Computed values

TASK run on Si dangling bond with two Si and one O back bonds near the interface of Si(001) with an Al2O3/SiO2 stack, in the silicon, 0.6 Å away from interface 1 with SiO2, top (001) face (remark: one site in one model; the same calculation in HSE06 failed its lab check) finished: effective correlation energy U for defect charge q = 0 = 1.11 eV
TASK run on V_O near the interfaces of SiO2 on the two polar faces of 4H-SiC, 4.0 Å into the amorphous SiO2 from interface 1, the Si face (0001) of 4H-SiC against SiO2, site bonded to 2 Si (remark: one site in one model; a nearby site is lower; a lower state of another sort isn't counted; the same calculation in HSE06 missed its lab check) finished: effective correlation energy U for defect charge q = +1 = -0.33 eV
HSE06 run on O-site N dopant in amorphous InGaZnO (In/Ga/Zn = 5/1/3), 3-fold O site, pre-defect distances 1.91/1.99 Å to Zn and 2.25 Å to In (remark: a learned potential made the glass; not checked against measurements, and a related check on crystals missed; a single hole may be bound too weakly; one site in one model) finished: effective U parameter (correlation energy) = -0.50 eV
TASK run on an O dangling bond (backed by one Si) near the interface of amorphous SiO2 on monolayer MoS2, 0.5 Å into the amorphous SiO2 from interface 1 (remark: one site in one model; includes a wider rearrangement of the stack; not converged with the cell's size; the same calculation in HSE06 missed its lab check) finished: effective correlation energy U for defect charge q = 0 = -0.26 eV
r2SCAN run on substitutional N on the O site in amorphous Ga-Zn-O (Ga:Zn = 5:1), 3-fold O site, pre-defect distances 1.80/1.83 Å to Ga and 2.03 Å to Zn (remark: a learned potential made the glass; not checked against measurements, and a related check on crystals missed; a single hole may be bound too weakly; one site in one model) finished: effective U parameter (correlation energy) = 0.11 eV
r2SCAN run on interstitial H near the interface of pseudomorphic Al0.25Ga0.75As on GaAs(001), 5.6 Å into the Al0.25Ga0.75As from interface 1, bonded to 1 As + 1 Ga at charge +1, bonded to 1 Al at charge -1 (remark: one site in one model; the same calculation in HSE06 missed its lab check) finished: effective correlation energy U for defect charge q = 0 = -0.86 eV
HISS run on interstitial F atom in the vicinity of the a-HfO2/a-InGa3Zn2O8 interface, within the a-HfO2 film, 0.1 Å away from interface no. 1, (1 Hf, 1 Zn)-coordinated at net charge +1, (2 Hf, 1 Zn)-coordinated at net charge -1 (remark: one site in one model; the same calculation in HSE06 missed its lab check) finished: effective correlation energy U for defect charge q = 0 = -0.07 eV
r2SCAN run on near-interface O vacancy in Al2O3/Al0.25Ga0.75N(0001), a-Al2O3/Al0.25Ga0.75N(000-1) N-face, interface 2, 3.2 Å into the a-Al2O3, site bonded to 3 Al (remark: one site in one model; includes a wider rearrangement of the stack; not converged with the cell's size; a lower structure may be missing; the same calculation in HSE06 missed its lab check) finished: effective correlation energy U for defect charge q = +1 = 0.75 eV
TASK run on an O vacancy near the interface of amorphous Al2O3 on amorphous InGa3Zn2O8, 0.4 Å into the amorphous Al2O3 from interface 2, at a site bonded to 2 Al + 1 Ga + 1 In (remark: one site in one model; a nearby site is lower; a lower state of another sort isn't counted; includes a wider rearrangement of the stack; not converged with the cell's size; a lower structure may be missing; the same calculation in HSE06 missed its lab check) finished: effective correlation energy U for defect charge q = +1 = -1.46 eV
HISS run on substitutional N on the O site in amorphous Ga-Zn-O (Ga:Zn = 2:1), O site, d(Ga–O) = 1.86, 1.92, 2.02 Å in the defect-free cell (remark: a learned potential made the glass; not checked against measurements, and a related check on crystals missed; a single hole may be bound too weakly; one site in one model; includes a lasting rearrangement of the glass) finished: effective U parameter (correlation energy) = 0.40 eV
r2SCAN run on interstitial H atom in the vicinity of the a-HfO2/a-In3GaZn2O8 interface, within amorphous In3GaZn2O8, 6.3 Å off interface 1, attached to 1 O in charge state q = +1, to 2 In in charge state q = -1 (remark: one site in one model; its depth differs with its charge; the same calculation in HSE06 missed its lab check) finished: effective correlation energy U for defect charge q = 0 = -3.23 eV
r2SCAN run on nitrogen substituting for oxygen in amorphous In2O3, O site, d(In–O) = 2.09, 2.14, 2.17 Å in the defect-free cell (remark: a learned potential made the glass; not checked against measurements, and a related check on crystals missed; a single hole may be bound too weakly; one site in one model) finished: effective U parameter (correlation energy) = -0.15 eV
HSE06 run on silicon monovacancy near the interface of Si4O5N2 with the (001) face of silicon, 8.9 Å into the Si from interface 2, at a site bonded to 4 Si (remark: one site in one model; a nearby site is lower; a lower state of another sort isn't counted; the defect moves or rebonds away from this site; a broken-symmetry spin state; this method missed its lab check) finished: effective correlation energy U for defect charge q = -1 = 0.26 eV
HISS run on interface between SiO2 and Si(001) in model 4, Si dangling bond (backed by three Si, a centre of the Pb family) near the interface, 1.3 angstroms inside the silicon from interface 1 (remark: one site in one model; the same calculation in HSE06 failed its lab check) finished: effective correlation energy U for defect charge q = 0 = 1.41 eV
r2SCAN run on interstitial O in amorphous In-Ga-Zn oxide (In:Ga:Zn = 3:2:1), at a site where it rests at charge 0 as a peroxide ion, with O bonded to In at 2.12 Å, In at 2.18 Å, and O bonded to In at 2.19 Å, In at 2.25 Å (remark: a learned potential made the glass; not checked against measurements, and a related check on crystals missed; a single hole may be bound too weakly; one site in one model; includes a lasting rearrangement of the glass) finished: effective U parameter (correlation energy) = -0.31 eV
HSE06 run on O_i in a-In-Ga-Zn-O (In:Ga:Zn = 1:4:1), at a site where it rests at charge 0 as a peroxide ion, with O bonded to Ga at 2.06 Å, In at 2.26 Å, Zn at 2.29 Å, and O bonded to Ga at 1.97 Å, In at 2.17 Å (remark: a learned potential made the glass; not checked against measurements, and a related check on crystals missed; a single hole may be bound too weakly; one site in one model) finished: effective U parameter (correlation energy) = -1.39 eV